First-principles data

oxygen-vacancy–fluorine complex near the interface of an amorphous Al2O3 film on amorphous InGaZnO4, 2.0 Å into the a-Al2O3 from interface 1
functional: r2SCAN
remark: one site in one model; a lower structure may be missing; not checked against measurements
detachment energy of fluorine as a free atom when the Fermi level lies at the valence band edge of amorphous InGaZnO4: 4.59 eV
binding energy with respect to atomic F (positive = exothermic binding) at E_F = E_V + E_g/2 of amorphous InGaZnO4: 5.34 eV
binding energy of F relative to a free F atom (positive if bound), Fermi level at the CBM of amorphous InGaZnO4: 6.10 eV

C in place of O with additional F near the interface of amorphous SiO2 atop amorphous InGaZnO4 in model 2, 2.0 Å into the a-InGaZnO4 from interface 1
functional: HSE06
remark: one site in one model; includes a wider rearrangement of the stack; not checked against measurements
energy released on binding a free F atom, with the defect in charge state +1 both before and after: 3.57 eV